First-principles data

crystal, space group, method, shortest distance from As to its first shell of neighbours [Å], longest distance from As to its first shell of neighbours [Å]
BaGeAs₂O₈, C2/m, DFT (r2SCAN), 1.670, 1.718